DFT results

- Rh5In7 [I4mm], neutral rhodium monovacancy (10-fold site), cell size N_atoms = 36: OFR2 near-Fermi-level density of states (DOS, window half-width ≈ 0.4 eV) 0.571 states/eV per atom
- La2CoSi [R3m], yttrium atom occupying a lanthanum lattice site (site 1 of 2), sublattice concentration 1/14: HSE06 near-Fermi-level density of states (DOS, window half-width ≈ 0.4 eV) 0.586 states/eV per atom
- IrRh2Co3Ni2 [C2/m]: r²SCAN near-Fermi-level density of states (DOS, window half-width ≈ 0.4 eV) 0.995 states/eV per atom, spin polarisation of the electronic states near the Fermi level -39.49 %, largest on-site spin moment 2.112 μB, mixing energy relative to IrRh2Ni5 and IrRh2Co5 in the I4/mmm structure -3.374 meV atom⁻¹
- Co2ZrSi2 [I4/mmm], Zn substituting for Co, 1 in 10: PBEsol near-Fermi-level density of states (DOS, window half-width ≈ 0.4 eV) 0.594 states/eV per atom
- SrPd4Ag [F-43m]: rSCAN near-Fermi-level density of states (DOS, window half-width ≈ 0.4 eV) 0.595 states/eV per atom
- CuPtNi2Al4 [C2/m]: mBEEF near-Fermi-level density of states (DOS, window half-width ≈ 0.4 eV) 0.327 states/eV per atom
- NiCu11Sn4 [Pmm2], neutral tin antisite on the copper site (site 2 of 6), cell size N_atoms = 32: PBEsol near-Fermi-level density of states (DOS, window half-width ≈ 0.4 eV) 0.270 states/eV per atom
- TiNbCN [I4_1md], molybdenum atom occupying a niobium lattice site, sublattice concentration 1/8: HSE06 near-Fermi-level density of states (DOS, window half-width ≈ 0.4 eV) 0.267 states/eV per atom
- CrMnAs [P4/nmm]: optPBE-vdW near-Fermi-level density of states (DOS, window half-width ≈ 0.4 eV) 0.911 states/eV per atom, largest on-site spin moment 2.654 μB [measured: CrMnAs (Cu2Sb type, P4/nmm): ordered moment = 3.14 μB (for Mn, M(II) site, mainly Mn)]
- CaLa2CBi [P4/mmm], boron atom occupying a carbon lattice site, 25% B substitution: r²SCAN near-Fermi-level density of states (DOS, window half-width ≈ 0.4 eV) 0.508 states/eV per atom
- RuCoPbO6 [P312], neutral interstitial lead, cell size N_atoms = 27: r2SCAN+rVV10 near-Fermi-level density of states (DOS, window half-width ≈ 0.4 eV) 0.271 states/eV per atom, spin polarisation of the electronic states near the Fermi level -13.52 %, total spin magnetic moment of the cell 5.694 μB, largest on-site spin moment 1.193 μB
- Y3NiGa3Sn2 [P31m], neutral Y-on-Ga antisite, 27-atom cell: r2SCAN+SOC near-Fermi-level density of states (DOS, window half-width ≈ 0.4 eV) 0.462 states/eV per atom
- CsRbIrClBr5 [Imm2]: LDA near-Fermi-level density of states (DOS, window half-width ≈ 0.4 eV) 0.871 states/eV per atom
- Zr5P2Se4 [C2/m], Sc substituting for Zr (site 1 of 3), 1 in 15: r2SCAN+SOC near-Fermi-level density of states (DOS, window half-width ≈ 0.4 eV) 0.383 states/eV per atom
- CoRh3Pt2Al8 [Cm]: PBEsol near-Fermi-level density of states (DOS, window half-width ≈ 0.4 eV) 0.322 states/eV per atom, mixing energy relative to Co2PtAl4 and Rh2PtAl4 in the R-3m structure 3.479 meV atom⁻¹
- AgAl7 [Fm-3m], Li substituting for Ag, 1 in 4: r2SCAN+SOC near-Fermi-level density of states (DOS, window half-width ≈ 0.4 eV) 0.334 states/eV per atom